DFT results

Within PBEsol+DMFT, the copper nickel tin oxide Cu2NiSnO4 [P2/m] is found to have a largest lasting moment of a d shell in the paramagnet of 1.885 μB and a largest instantaneous moment of a d shell of 1.918 μB. La4Pd2Zn3Ag3 intermetallic [Fmm2] was studied in SCAN+rVV10, where its energy of formation equals -0.5 eV/atom. Within rVV10, Bi2Sb2SSeTe4 [Cm] (uniaxial strain ε = +1% along [001]) (remark: without LO-TO splitting) is found to have a top optical phonon of 192 cm-1. Within DFT (PBEsol), Rb4Sr4AsPBi2 [I4mm] (remark: doubtful) is found to have a hole mass (harmonic mean over directions) of 0.765 m_e. Within DFT (PBEsol), NbTaCN [Imm2] (constrained to the TaMoCN lattice) is found to have a density of states within about 0.2 eV of the Fermi level of 0.563 states/eV per atom, a mean Fermi velocity of 3.305 10⁵ m/s, a Drude plasma energy (mean over directions) of 4.402 eV and a resistivity times mean free path, ρλ (mean over directions) of 9.348 10⁻¹⁶ Ω m². the hafnium titanium platinum phosphide HfTi2Pt4P4 [I-42m] was studied in DFT (PBEsol), where its mean electron mass equals 0.66 m_e. Within EAM (force field), NiAuAl2 intermetallic [R3m] (remark: doubtful: it relaxed to a cell whose proportions differ from the given one's by over 8%) is found to have an elastic constant C44 of 27.85 GPa, a Poisson's ratio (Hill average) of 0.366, a longitudinal speed of sound in a polycrystal of 4.306 km/s, a transverse speed of sound in a polycrystal of 1.981 km/s and an elastic Debye temperature of 266.0 K. Within DFT-LDA, A15 AuV3 (+1.6% (110) biaxial strain) is found to have a density of states within about 0.2 eV of the Fermi level of 1.745 states/eV per atom, an energy relative to the unstrained cell of 6.020 meV/atom and a mean in-plane stress, positive in tension of 4.602 GPa. Within hybrid DFT (HSE06), LiO2 (lithium superoxide) [Immm] (remark: doubtful) is found to have a calculated smallest direct gap of 1.865 eV. BaPd2Au intermetallic [R-3m] was studied in DFT (r2SCAN), where its energy of formation equals -0.6 eV/atom. Within DFT (r2SCAN), NbGe2 [I4/mmm] (on the lattice of VGe2) is found to have a density of states within about 0.2 eV of the Fermi level of 0.264 states/eV per atom and a mean Fermi velocity of 7.725 10⁵ m/s. hexagonal Al4SiC4 was studied in DFT (PBEsol) (remark: without LO-TO splitting), where its top optical phonon equals 888 cm-1. Within SG4, NbMnCoGa intermetallic [F-43m] is found to have a volume of 13 Å³/atom. Within DFT (r2SCAN), HgCd3S2Se2 [R3m] is found to have a density of states within about 0.2 eV of the Fermi level of 0.218 states/eV per atom. Within optB88-vdW, the indium aluminum arsenide InAl3As4 [P-43m] (uniaxial strain ε = -1.6% along [001]) is found to have a calculated smallest direct gap of 1.471 eV. B2Ga2Al3P7 [R3m] was studied in PET-OMat-S (machine-learned potential), where its shear modulus (Hill average) equals 54.66 GPa, its Young's modulus (Hill average) equals 136.8 GPa, its elastic constant C11 equals 159.3 GPa, its elastic constant C12 equals 51.10 GPa, its elastic constant C13 equals 48.68 GPa and its elastic constant C33 equals 215.6 GPa. Zr8Si3Ge [P422] was studied in hybrid DFT (HSE06), where its density of states within about 0.4 eV of the Fermi level equals 0.353 states/eV per atom. Co7In intermetallic [Fm-3m] was studied in DFT (PBEsol), where its density of states within about 0.2 eV of the Fermi level equals 1.553 states/eV per atom, its spin polarisation near the Fermi level equals -74.65 %, its shear modulus (Hill average) equals 75.34 GPa, its Young's modulus (Hill average) equals 200.4 GPa, its elastic constant C11 equals 250.0 GPa and its elastic constant C12 equals 169.2 GPa. the calcium platinum nickel germanide Ca2PtNiGe2 [P-4m2] was studied in DFT (r2SCAN), where its volume equals 20 Å³/atom. LaSeO3F [P-1] was studied in DFT (PBEsol), where its static permittivity equals 9. the thallium lead bromide TlPbBr3 [R3c] was studied in DFT (r2SCAN), where its lattice constant a equals 8.135 Å, its lattice constant c equals 20.29 Å, its density equals 5.579 g/cm³, its mean distance to the nearest neighbour equals 3.085 Å and its mean distance from Pb to its 6 nearest neighbours equals 3.025 Å. Within DFT (r2SCAN), YNi3ZnAl intermetallic [P2/m] (constrained to the CaNi3ZnAl lattice) is found to have a mean distance to the nearest neighbour of 2.525 Å and a mean distance from the Y site to its 18 nearest neighbours of 3.126 Å. PbMg2SiP4 [I-4] was studied in DFT (r2SCAN) (remark: without LO-TO splitting), where its top optical phonon equals 459 cm-1. Within PET-OMAD-S (machine-learned potential), the tin silicide SnSi9 [I-4] is found to have a shear modulus (Hill average) of 44.11 GPa, a Young's modulus (Hill average) of 112.0 GPa, an elastic constant C11 of 131.2 GPa, an elastic constant C12 of 51.28 GPa, an elastic constant C13 of 59.88 GPa and an elastic constant C33 of 123.9 GPa. CoMn7 [Fm-3m] was studied in DFT (PBEsol) (remark: doubtful), where its net moment equals 0.1 μB/atom. Within RS-DDH, the rubidium platinum selenide Rb2Pt3Se4 [Fmmm] is found to have a calculated band gap of 2.2 eV. Sc2IrCu intermetallic [Fm-3m] (+2.4% (110) biaxial strain) was studied in hybrid DFT (HSE06), where its volume equals 17 Å³/atom. Rb2NaAlF6 [Fm-3m] (on the lattice of K2NaAlF6) was studied in DFT (r2SCAN), where its mean distance to the nearest neighbour equals 2.061 Å and its mean distance from the Rb site to its 12 nearest neighbours equals 2.860 Å. Within DFT (PBEsol), Co2N (dicobalt nitride) [Pnnm] (remark: without LO-TO splitting) is found to have a top optical phonon of 632 cm-1. Within DFT (PBEsol), TaIrCu intermetallic [Cmcm] is found to have a lowest optical phonon at the zone centre (negative if imaginary) of 58.29 cm⁻¹. Within DFT (r2SCAN), Mg2TeF2 [I4/mmm] is found to have a density of 4.640 g/cm³, a mean distance to the nearest neighbour of 2.339 Å, a lattice constant a of 3.674 Å, a lattice constant c of 11.36 Å and a mean distance from the Mg site to its 4 nearest neighbours of 2.143 Å. Within MACE-MPA-0+D3(BJ) (machine-learned potential), Zn2CaSO6 [R-3] (remark: without LO-TO splitting) is found to have a top optical phonon of 671 cm-1.